PuCoGa [P-62m] / r²SCAN / magnetisation 0.97 T / spin polarisation at Fermi level 48 %
CaNb(BO3)2 [R-3] / r²SCAN / magnetisation 0.11 T
PbMnPuO5 [P-1] / r2SCAN+U / magnetisation 0.65 T
K3Na3FeCl8 [C2/m] / r2SCAN+U+rVV10 / magnetisation 0.12 T